Computed values

Task: estimate the DFT (LDA) result for Ti6RuCu in I4/mmm (remark: doubtful: the average over energy may be far from the value at the Fermi level itself, and can even change the other way).
Answer: average DOS within approximately ±0.2 eV of the Fermi level 1.015 states/eV per atom